DFT results

Crystal & Case & Theory & Remark & Result \\
\hline
bare TiN(100) surface & reaction HfCl4 → HfCl4* (between the inhibitors) at a full inhibitor layer of ethanol (bound by EtOH → C2H5O* + ½ H2; 6.7 per nm²), less one molecule per cell,, A = 1.78 nm² per cell & optB88-vdW//r²SCAN+rVV10 & not checked against measurements & energy of the adsorbed products relative to the separated reactants -1.59 eV \\
reaction RuO(EtCp)* → RuO* + (EtCp)* on Ru(10-15) & - & RPBE//rev-vdW-DF2 & this method puts whole depositions too far uphill & reaction energy with each species adsorbed separately -0.63 eV \\
reaction tmm* + O* → CH2C(CH)CH2* + OH* on Mo(111) & tmm: trimethylenemethane & rev-vdW-DF2 & not checked against measurements & reaction energy with each species adsorbed separately 0.62 eV \\
the reaction CH3CHC(O)CCHCHC* → CH3CC(O)CCHCHC* + H* on Ir(111) & - & optB88-vdW//rev-vdW-DF2 & not checked against measurements & reaction energy with each species adsorbed separately 0.07 eV \\
Hf$_2$Si$_2$O$_5$N$_2$ in non-crystalline form & reaction Si-N + H2O → Si-OH + H-N of one molecule with one Si-N bond, cleavage of one typical 1.69 Å bond between the attacked Si (bonded to 2 O, 2 N) and N (bonded to 3 Si, at 120° and 151° to the cleaved bond) & r²SCAN+rVV10 & this method missed its lab check on reaction energies; a learned potential made the glass; other bonds change too; the search is unsure in glasses with a metal; the attacked bond doesn't fully break & ΔE$_r$ with respect to the isolated gas molecule and the empty glass host (exothermic if < 0) 0.79 eV \\
the reaction Rh(C2H4)(PF3)2* → Rh(PF3)2* + C2H4* on Al/Rh-terminated RhAl(110) & - & rev-vdW-DF2 & this method puts whole depositions too far uphill & reaction energy with each species adsorbed separately -0.58 eV \\
the reaction CH3NH2* → CH3NH* + H* on Ni/Si-terminated NiSi(010) (axes b < a < c) & - & RPBE//rev-vdW-DF2 & not checked against measurements & reaction energy with each species adsorbed separately -0.14 eV \\
the reaction CH3CH(CH3)OH* → CH3CH(CH3)O* + H* on Rh(111) & - & optB88-vdW//rev-vdW-DF2 & not checked against measurements & reaction energy with each species adsorbed separately -0.26 eV \\
reaction HCl* + O* → OH* + Cl* on Al-terminated θ-CuAl2(001) & - & RPBE//rev-vdW-DF2 & not checked against measurements & reaction energy with each species adsorbed separately -0.69 eV \\
dried a-SiO$_2$ with strained, exposed Si sites and 1.4 free OH/nm² & reaction SiH3Cl → SiH3* + Cl*, A = 1.45 nm² per cell & HSE06-D3(BJ)//r²SCAN+rVV10 & not checked against measurements; one patch of a glass that a learned potential made; the slab has a lower form & energy of the adsorbed products relative to the separated reactants -3.17 eV \\
reaction cyclo[CH(SiCl$_2$)CHCHCHCH]* → (Cp)* + SiCl$_2$* on Si-terminated Mo$_3$Si(110) & - & rev-vdW-DF2 & not checked against measurements & reaction energy with each species adsorbed separately 0.47 eV \\
amorphous HfO2 with 6.7 OH per nm² & reaction BuPO3H2 → PC4H10O3* + H* (BuPO3H2 = butylphosphonic acid), 1.19 nm² cell & HSE06-D3(BJ)//r²SCAN+rVV10 & not checked against measurements; one patch of a glass that a learned potential made & energy of the adsorbed products relative to the separated reactants -2.59 eV \\
SiH$_3$OC(CH$_3$)(CHC(CH$_3$)(O))* → SiH$_2$OC(CH$_3$)(CHC(CH$_3$)(O))* + H* on the Si-terminated IrSi(011) surface (b < a < c) & - & optB88-vdW//rev-vdW-DF2 & not checked against measurements; a lower, chelated state may have been missed & reaction energy with each species adsorbed separately -1.97 eV \\
In$_2$O$_3$ in non-crystalline form & reaction In-O + HF → In-F + H-O of one molecule with one In-O bond, typical-bond average, N = 3 & r²SCAN on r²SCAN+rVV10 geometries & the same calculation in r2SCAN+rVV10 missed its lab check on reaction energies; a learned potential made the glass; the search is unsure in glasses with a metal; at some sites the attacked bond doesn't fully break & ΔE$_r$ with respect to the isolated gas molecule and the empty glass host (exothermic if < 0) 0.05 eV \\
AlH$_2$(Me-amd)* → AlH$_2$* + Me-amd* on Al$_3$Sc(111) (Al/Sc termination) & Me-amd: N,N'-dimethylacetamidinate & r²SCAN+rVV10//rev-vdW-DF2 & this method puts whole depositions too far uphill & reaction energy with each species adsorbed separately -0.43 eV \\
fluorinated β-Ga$_2$O$_3$(010) with 11.6 F/nm² & ligand transfer F* + SiCl4 → Cl* + SiFCl3, which hands Cl to a top Ga atom (originally bonded to 3 F and 2 O), surface area of 1.37 nm² per cell & HSE06-D3(BJ)//r²SCAN+rVV10 & not checked against measurements; the ligand ends on another atom; the surface is metastable, as it has a lower form & E$_{rxn}$, isolated reactants to isolated products -0.88 eV \\
bare Cu(111) & reaction SiMe2(NMe2)2 → C6H17N2Si* + H* (by C-H scission; SiMe2(NMe2)2 = bis(dimethylamino)dimethylsilane), 0.88 nm² cell & RPBE//r²SCAN+rVV10 & not checked against measurements & ΔE$_{rxn}$ (separated reactants → adsorbed products, surface annealed) 1.73 eV \\
reaction Zr(CH3)* → Zr(CH2)* + H* on Si-terminated ZrSi2(021) (axes c < a < b) & - & optB88-vdW//rev-vdW-DF2 & this method puts whole depositions too far uphill & reaction energy with each species adsorbed separately -0.01 eV \\
Si$_{36}$O$_{75}$H$_6$ model of amorphous SiO$_2$ with a 1:6 OH-to-Si ratio & reaction Si-O + NH3 → Si-NH2 + H-O of one molecule with one Si-O bond, attack on the Si of an SiO4 unit at one 1.63 Å bond chosen for a low saddle point, leaving O shared by 2 Si with a bridging angle of 138° & PBE0-D3(BJ) on r²SCAN+rVV10 geometries & the same calculation in r2SCAN+rVV10 missed its lab check on reaction energies; the glass is a bond-switching model & ΔE$_r$ with respect to the isolated gas molecule and the empty glass host (exothermic if < 0) -0.04 eV \\
Si-rich a-SiN:H with 13 at.% H (Si$_{52}$N$_{56}$H$_{16}$ model) & reaction Si-N + NH3 → Si-NH2 + H-N of one molecule with one Si-N bond, bond selected as typical, Si–N distance 1.75 Å, first shell of 4 N for the attacked Si and 3 Si for the leaving N, Si–N–Si angles involving the bond 118°, 127° & PBE0-D3(BJ) on r²SCAN+rVV10 geometries & the same calculation in r2SCAN+rVV10 missed its lab check on reaction energies; the glass is a bond-switching model; the attacked bond doesn't fully break & ΔE$_r$ with respect to the isolated gas molecule and the empty glass host (exothermic if < 0) 1.62 eV \\
the reaction Nb(N(CH3)2)5* → Nb(N(CH3)2)4* + N(CH3)2* on Si-terminated NbSi2(10-12) & - & rev-vdW-DF2 & this method puts whole depositions too far uphill & reaction energy with each species adsorbed separately -2.44 eV \\
dissociation of CO$_2$* into CO* and O* on the Si-terminated (112) surface of tetragonal MoSi$_2$ precovered with 7.3 O atoms/nm² & in-plane cell area 1.24 nm² & RPBE//rev-vdW-DF2 & not checked against measurements; the surface itself rearranges; the layer rearranges into a lower form than its reference; the layer has a lower arrangement that the search missed; may include a further rebuilding of the surface & reaction energy with each species adsorbed separately -0.78 eV \\
reaction Al(C2H5)(Cp)* → Al(C2H5)* + (Cp)* on Al/Ir-terminated IrAl(110) & - & rev-vdW-DF2 & this method puts whole depositions too far uphill & reaction energy with each species adsorbed separately 0.18 eV \\
formation of MoO(NH)Cl$_3$* and H* from MoO(NH$_2$)Cl$_3$* on the Mo/N-terminated β-Mo$_2$N(001) slab & - & RPBE//rev-vdW-DF2 & this method puts whole depositions too far uphill & reaction energy with each species adsorbed separately 0.31 eV \\